Formula & Symmetry & System & Theory & Result \\
\hline
In2Al2NAs3 & Pm, no. 6 & +2.4% uniaxial strain along [100] & DFT-LDA & largest As–ligand distance in the first coordination shell 2.640 angstrom; mean ε_trans -0.806 % \\
Ga6PAs2Sb3 & Pm, no. 6 & +1.5% uniaxial strain along [001] & DFT (PBE) & largest As–ligand distance in the first coordination shell 2.538 angstrom; mean ε_trans -0.333 % \\
marcasite-type RuAs2 & - & +0.8% biaxial strain in the (001) plane & DFT (PBEsol) & largest As–ligand distance in the first coordination shell 2.515 angstrom; lattice strain perpendicular to the (001) planes -0.423 % \\
TiWAs2 & Imm2, no. 44 & -1% biaxial strain in the (010) plane & DFT (PBEsol) & largest As–ligand distance in the first coordination shell 2.572 angstrom; lattice strain perpendicular to the (010) planes 1.048 % \\
InAlPAs & Pmm2, no. 25 & +1.5% biaxial strain in the (001) plane & DFT (PBEsol) & largest As–ligand distance in the first coordination shell 2.610 angstrom; lattice strain perpendicular to the (001) planes -1.683 % \\
In5P3As2 & Cm & +2.4% uniaxial strain along [010] & r2SCAN meta-GGA & largest As–ligand distance in the first coordination shell 2.643 angstrom; mean ε_trans -0.665 % \\
InGa7P5As3 & Cm, no. 8 & -1% uniaxial strain along [010] & DFT (PBE) & largest As–ligand distance in the first coordination shell 2.506 angstrom; mean ε_trans 0.218 % \\
PAsO4 & Pnma, no. 62 & -0.8% biaxial strain in the (001) plane & PBE+D3(BJ) & largest As–ligand distance in the first coordination shell 1.835 angstrom; lattice strain perpendicular to the (001) planes 1.373 % \\
AlGaPAs & Pmc21, no. 26 & at 2 GPa & DFT (PBEsol) & largest As–ligand distance in the first coordination shell 2.433 angstrom; volumetric change -2.399 % \\
MgVAsO6 & Cm & +0.75% uniaxial strain along [001] & r2SCAN meta-GGA & largest As–ligand distance in the first coordination shell 1.865 angstrom; mean ε_trans -0.312 % \\
MoAsI & Pnma & -0.5% biaxial strain in the (001) plane & PBE+D3(BJ) & largest As–ligand distance in the first coordination shell 2.920 angstrom; lattice strain perpendicular to the (001) planes 0.264 % \\
MnP-type FeAs & Pnma, no. 62 & -0.75% biaxial strain in the (100) plane & DFT (PBEsol) & largest As–ligand distance in the first coordination shell 2.445 angstrom; lattice strain perpendicular to the (100) planes 0.615 % \\
CuAsF4 & Cmmm, no. 65 & - & DFT (PBEsol) & largest As–ligand distance in the first coordination shell 2.150 angstrom \\
Al4As3Sb & Cm & +0.5% biaxial strain in the (010) plane & DFT (PBE) & largest As–ligand distance in the first coordination shell 2.534 angstrom; lattice strain perpendicular to the (010) planes -0.286 % \\
Sb2AsPO10 & C2, no. 5 & +0.75% uniaxial strain along [001] & DFT (PBE) & largest As–ligand distance in the first coordination shell 1.720 angstrom; mean ε_trans -0.055 % \\
La2GaAl2As & Imm2, no. 44 & +1.6% biaxial strain in the (001) plane & DFT (PBEsol) & largest As–ligand distance in the first coordination shell 2.530 angstrom; lattice strain perpendicular to the (001) planes -0.968 % \\